Simulation summary

DFT (PBEsol) run on Ti2ZrHfO8 (Cm, no. 8) finished: energy relative to the composition-weighted average of ZrTiO4 and HfTiO4 in their C2/m forms = 0.075 meV/atom